- SiBr3 (hexabromodisilane) [R-3, no. 148]: r²SCAN+D3(BJ) (remark: doubtful) hole mass (harmonic mean over directions) 1.903 m_e
- ordered Hf0.5Zr1.5PbAs [P3m1, no. 156]: DFT-LDA density of states within about 0.4 eV of the Fermi level 0.687 states/eV per atom